{"formula": "CuAlSeTe", "sg": "Cc, no. 9", "case": "(010) surface, 4.1-Å-thick slab", "xc": "hybrid DFT (HSE06)", "CBM depth below vacuum [eV]": 3.02}
{"formula": "NiTi2O5", "sg": "Cmcm, no. 63", "xc": "PBEsol+DMFT", "largest persistent d-electron local moment in the paramagnet [Bohr magnetons]": 1.861, "maximum equal-time d-shell moment [Bohr magnetons]": 1.903}
{"formula": "Ti3Mo2Ni", "sg": "P4/mmm, no. 123", "case": "point defect Zr_Ti (14-fold site), 16.7% Zr doping", "xc": "hybrid DFT (HSE06)", "near-Fermi-level density of states (DOS, window half-width ≈ 0.4 eV) [states/eV per atom]": 0.827}
{"formula": "BiSb2Te3", "sg": "P-3m1, no. 164", "case": "point defect S_Te (next to 3 Sb), 1 in every 24 substituted", "xc": "SevenNet-0 (machine-learned potential)", "remark": "doubtful: it includes the strain energy of another functional's geometry", "ΔE_sub [eV]": 0.13}
{"formula": "RbK2I3", "sg": "Immm, no. 71", "case": "(010) surface, 10.7-Å-thick slab", "xc": "r2SCAN+rVV10+SOC", "remark": "doubtful: it includes the strain energy of another functional's geometry", "E_surf [J m-2]": 0.15}
{"formula": "In4Ga3P6As", "sg": "R3m, no. 160", "case": "point defect B_Ga (site 1 of 3), 1 in every 9 substituted", "xc": "DFT (PBEsol)", "remark": "doubtful: it relaxed to a cell whose proportions differ from the given one's by over 8%", "ΔE_sub [eV]": 1.89}
{"formula": "chalcopyrite CdGeAs2", "case": "point defect Sc_Cd, 1 in every 10 substituted", "xc": "DFT (PBEsol)", "ΔE_sub [eV]": -0.64}
{"formula": "HfTiAuCu", "sg": "P4mm, no. 99", "xc": "DFT-LDA", "near-Fermi-level density of states (DOS, window half-width ≈ 0.2 eV) [states/eV per atom]": 0.559, "mean carrier speed at the Fermi energy [10⁵ m/s]": 4.123}